DFT results

La2SeS [R-3m] by r2SCAN+rVV10 → width of the hyperbolic frequency range 0.00 eV, interband ε<sub>2</sub> averaged over 800–2500 nm 23
NiAu2Ga2 [P21/m] by r2SCAN → partial DOS of Ni 3d states at E<sub>F</sub> per eV and Ni atom 0.54, partial DOS of Au 5d states at E<sub>F</sub> per eV and Au atom 0.082, partial DOS of Ga 4s states at E<sub>F</sub> per eV and Ga atom 0.079, partial DOS of Ga 4p states at E<sub>F</sub> per eV and Ga atom 0.32
MgZrPt<sub>2</sub>Bi<sub>2</sub> [I-42d] by r2SCAN → shear elastic modulus 43.6 GPa, Young's modulus (Y) 115 GPa, Poisson ratio 0.32, crystal density 11.2 g cm⁻³, K 107 GPa, universal anisotropy index A^U 0.03
UI2Br2 [C2/c] by r2SCAN+rVV10 → electron effective mass m* 5.00 m₀
Nb<sub>3</sub>Ru<sub>2</sub>Au [P4/mmm] by r2SCAN → bulk resistivity times mean free path along the axis where the product is largest 28.8 ×10⁻¹⁶ Ω m²
Cd2OSe [Pnma] by r2SCAN → abs. cross section per particle volume (small sphere in water, 400–700 nm) 4.6 μm²/μm³, abs. cross section per particle volume (small sphere in water, 700–1350 nm) 2.0 μm²/μm³
Rb3Ta(O2)4 [I-42m] by r2SCAN → ΔH<sub>f</sub> -1.56 eV/atom
ordered LaIn<sub>1.5</sub>Ga<sub>0.5</sub> [Fmmm] by r2SCAN → wavelength of the dip in reflectivity 520 nm, minimum reflectance of the dip 42 %
La<sub>6</sub>RhSe<sub>3</sub>S<sub>2</sub> [C2/m] by r2SCAN+rVV10 → ΔH<sub>f</sub> -2.07 eV/atom
MoCr<sub>7</sub> [R-3m] by r2SCAN → atomic volume 13.3 Å³/atom
Y6Rh2Sn [Immm] by r2SCAN → real part of the dielectric function at 633 nm 1.5, imaginary dielectric function ε<sub>2</sub>(633 nm) 19
Nb<sub>8</sub>Au [I4/mmm] by r2SCAN → partial DOS of Nb 4d states at E<sub>F</sub> per eV and Nb atom 0.77, partial DOS of Au 5d states at E<sub>F</sub> per eV and Au atom 0.14
HfNi<sub>11</sub>P [C2/m] by r2SCAN → net spin moment 0.28 Bohr magnetons per atom
Cu<sub>3</sub>Ti<sub>2</sub>Ta<sub>2</sub>O<sub>12</sub> [C2/m] by r2SCAN → shear elastic modulus 115 GPa, Young's modulus (Y) 296 GPa, Poisson ratio 0.29, crystal density 6.79 g cm⁻³, K 233 GPa, universal anisotropy index A^U 0.42
ScNiPtZn [I-4m2] by r2SCAN → partial DOS of Sc 3d states at E<sub>F</sub> per eV and Sc atom 0.51, partial DOS of Ni 3d states at E<sub>F</sub> per eV and Ni atom 0.23, partial DOS of Pt 5d states at E<sub>F</sub> per eV and Pt atom 0.096, partial DOS of Zn 3d states at E<sub>F</sub> per eV and Zn atom 0.009
Na<sub>2</sub>SmBiS<sub>4</sub> [P2/m] by r2SCAN (remark: 4f levels left out) → distance to the convex hull 0.0 meV/atom, crystal density 4.65 g cm⁻³, ΔE<sub>f</sub> with SOC -1.456 eV/atom